## Al5P3Se3 (space group Pmm2), electrons
r2SCAN with spin–orbit coupling results
Seebeck coefficient at 300 K (doping 1e+18 per cm³): -392 μV/K
Seebeck coefficient at 300 K (doping 1e+19 per cm³): -210 μV/K
Seebeck coefficient at 300 K (doping 1e+20 per cm³): -89 μV/K
Seebeck coefficient at 300 K (doping 1e+21 per cm³): -28 μV/K